Within LAK on r²SCAN geometries, an O atom (bonded to 1 In, 1 Ga and 1 Zn; 2.69 Å from the defect) at an O vacancy (charge 0; the missing O was bonded to 1 In, 1 Ga and 1 Zn; nearest metals In at 1.4 Å, Ga at 1.4 Å, Zn at 2.6 Å, Zn at 3.4 Å and Zn at 3.5 Å) in underdense amorphous InGaZnO₄ of density 5.24 g/cm³ (remark: such values missed their lab check; a learned potential made the glass) is found to have a quadrupole coupling C_Q of ¹⁷O of 4.95 MHz. Within DD-PBE0 on r²SCAN+rVV10 geometries, PbTiO₃ with the perovskite structure ((001) film at -2% biaxial strain, space group P4mm) (remark: not checked against measurements) is found to have a calculated band gap of 2.8 eV. Within binary-encounter-Bethe (BEB) theory on Hartree-Fock orbitals with an ωB97M-V threshold, gaseous SnI3 (name: tin triiodide) (remark: not checked against measurements) is found to have a total electron-impact ionization cross section at 70 eV of 18.7 Å², a total electron-impact ionization cross section at 100 eV of 17.0 Å², a total electron-impact ionization cross section at 200 eV of 12.1 Å², a total electron-impact ionization cross section at 500 eV of 6.57 Å² and a total electron-impact ionization cross section at 1000 eV of 3.85 Å². Within RPBE//rev-vdW-DF2, the reaction Sc(Me-amd)Cp2* + H* → ScCp2* + HMe-amd* on Al/Sc-terminated Al3Sc(111) (HMe-amd: N,N'-dimethylacetamidine, Me-amd: N,N'-dimethylacetamidinate) (remark: only an estimate, as no saddle converged) is found to have an activation barrier from the separately adsorbed reactants of 2.50 eV.